With LDA, we obtain for indium trifluoride in #167 a calculated Eg of 3.87 eV. In the lab, it shows a band gap of 8.2 eV.

Calculations on C₁₀F₈ in #14 (external pressure of 1 GPa) with LDA yield a calculated Eg of 2.91 eV.

Calculations on zirconium niobium silicide (Zr₂NbSi₂) in #127 ([110] axis strained uniaxially by -3.6%) with PBEsol yield a calculated Eg of 0.00 eV.

Calculations on BiSbS₃ in #12 with LDA yield a calculated Eg of 0.00 eV.

With PBEsol, we obtain for ZrMn₆GaPb₅ intermetallic in #187 (remark: not the ground state) a calculated Eg of 0.00 eV.

With OFR2, we obtain for Pt₂La₂SiGe₃ in #38 (+3% [001] uniaxial strain, lateral dimensions fixed) a calculated Eg of 0.00 eV.

Calculations on C₁₀H₉N₃ in #2 (external pressure of 1 GPa) with optB88-vdW yield a calculated Eg of 2.60 eV.

With PBEsol+SOC, we obtain for rhenium cobalt germanide (ReCo₂Ge) in #225 a calculated Eg of 0.00 eV.